First-principles data

At the PBE level, the (10-10) surface of Cu3Sn (P63/mmc) (9.7 Å film) shows a density of states within about 0.2 eV of the Fermi level of 0.385 states/eV per atom. According to PET-MAD-S 1.6 (machine-learned potential), the Ga(Ge) defect (next to 1 C) in Ge₃Si₂C (Cm, No. 8) (1 in 18) has a substitution energy of -0.35 eV. According to PBE, a sheet of HAlS2 has an ionization potential of 5.44 eV. According to PBEsol, the B(C) defect in Si₂CGe (R3m, No. 160) (1 in 7) (remark: doubtful) has a substitution energy of -1.30 eV. According to PBE, the (11-20) surface of Cd2HgS2Se (P3m1) (6.4 Å film) has an electron affinity of 4.40 eV. At the r2SCAN level, the (11-20) surface of ScCuTe2 (P3m1) (8.5 Å film) shows a mean distance to the nearest neighbour of 2.617 Å, a distance between the film's outermost nuclei of 6.792 Å and a shortest distance between two atoms of 2.539 Å. According to PBEsol, a neutral Li interstitial in LaYNb2O8 (C2) (24-atom cell) (remark: doubtful) has a net spin moment of the cell of 0.001 μB and a largest spin moment on one atom of 0.002 μB. At the PBE+D3 level, Te substituting for I (next to 2 Cd) in CdHgI4 (P-4m2) (12.5% Te) (remark: doubtful) shows a net spin moment of the cell of 1 μB and a largest spin moment on one atom of 0.841 μB. At the r2SCAN level, an IrCuAl₄(112̄0) slab (R3̄m, No. 166) (6.2 Å film) shows a work function of 4.54 eV. According to PBE+U, HfTiO4 (C2/m) has a computed band gap of 3.19 eV. In the lab, HfTiO4 (orthorhombic, Pbcn) shows an optical gap of 3.42 eV (film, as deposited, indirect allowed transition, XPS Hf:Ti 0.48:0.52, optical absorption). According to PBEsol, an ordered MgSe₀.₇₅Te₀.₂₅(010) slab (Cm, No. 8) (10.8 Å film) has an electron affinity of 3.50 eV. According to PBEsol, the Bi(Nb) defect in Nb₂CN (R3̄m, No. 166) (1 in 14) (remark: doubtful: it includes the strain energy of another functional's geometry) has a substitution energy of 6.97 eV.